Compound	System	Method	Remark	In-plane stress along the cell's 5.37 Å edge (of the equally strained bulk crystal, positive if tensile) [GPa]	In-plane stress perpendicular to the cell's 5.37 Å edge (of the equally strained bulk crystal, positive if tensile) [GPa]	In-plane shear stress magnitude along the cell's 5.37 Å edge (of the equally strained bulk crystal) [GPa]	Surface stress along the cell's 5.37 Å edge (positive if tensile) [N/m]	Surface stress perpendicular to the cell's 5.37 Å edge (positive if tensile) [N/m]	Magnitude of the shear surface stress along the cell's 5.37 Å edge [N/m]
unsupported (001) nanosheet comprising 6 cationic layers of antipolar Pbca-HfO2	orientation referred to a 10.0 Å × 5.2 Å × 5.0 Å cell, in-plane strain εxx = εyy = +3%, uncovered faces	r2SCAN+rVV10	not checked against measurements	15.28	13.86	0.01	-4.31	-4.35	0.01